Calculated properties

trigonal In1 N3 Sc1 Y1 (P3m1), neutral Y-on-Sc antisite (YSc), 24-atom supercell | DFT-PBEsol | average nearest-neighbor outward relaxation at the defect site: 0.059 Å | largest host-atom relaxation distance: 0.073 Å
cubic Cs3AlF6 (Fm-3m), neutral Al vacancy, 40-atom cell | DFT-r2SCAN | average nearest-neighbor outward relaxation at the defect site: 0.400 Å | largest host-atom relaxation distance: 0.400 Å
phi-AgIn2 (I4/mcm), neutral In-on-Ag antisite, 24-atom cell | DFT-PBE | average nearest-neighbor outward relaxation at the defect site: 0.078 Å | largest host-atom relaxation distance: 0.095 Å
cubic perovskite strontium titanium oxide, neutral O vacancy (VO), 40-atom supercell | DFT-PBE | average nearest-neighbor outward relaxation at the defect site: 0.082 Å | largest host-atom relaxation distance: 0.109 Å
hexagonal Hf1 Nb1 Te4 (P-6m2), neutral Te-on-Nb antisite (TeNb), 24-atom supercell | rev-vdW-DF2 | average nearest-neighbor outward relaxation at the defect site: 0.227 Å | largest host-atom relaxation distance: 0.327 Å
tetragonal K5 Te3 (I4/m), neutral K vacancy (VK) (15-fold site), 32-atom supercell | DFT-PBE | average nearest-neighbor outward relaxation at the defect site: -0.050 Å | largest host-atom relaxation distance: 0.391 Å
trigonal Al4 As3 B2 Sb3 (P3m1), neutral As vacancy (VAs) (next to 1 Al and 3 B), 36-atom supercell | DFT-PBEsol | average nearest-neighbor outward relaxation at the defect site: 0.216 Å | largest host-atom relaxation distance: 1.093 Å
tetragonal As3 Se1 Zr2 (P4mm), neutral As vacancy (VAs) (5-fold site), 24-atom supercell | DFT-PBEsol | average nearest-neighbor outward relaxation at the defect site: 0.067 Å | largest host-atom relaxation distance: 0.087 Å
orthorhombic Ge2 N4 Si1 (Imma), neutral N vacancy (VN) (next to 2 Ge and 2 Si), 28-atom supercell | DFT-PBEsol | average nearest-neighbor outward relaxation at the defect site: 0.009 Å | largest host-atom relaxation distance: 0.135 Å
hexagonal Ge1 Si1 (P63mc), neutral Ge vacancy (VGe) (site 1 of 2), 32-atom supercell | DFT-PBEsol | average nearest-neighbor outward relaxation at the defect site: -0.305 Å | largest host-atom relaxation distance: 0.333 Å
monoclinic C6 Hf5 Zr1 (C2/m), neutral Hf vacancy (VHf) (site 1 of 3), 24-atom supercell | DFT-PBEsol | average nearest-neighbor outward relaxation at the defect site: 0.092 Å | largest host-atom relaxation distance: 0.098 Å
monoclinic Al2 In1 N3 (Cm), neutral N vacancy (VN) (site 3 of 6), 36-atom supercell | DFT (LDA) | average nearest-neighbor outward relaxation at the defect site: 0.016 Å | largest host-atom relaxation distance: 0.234 Å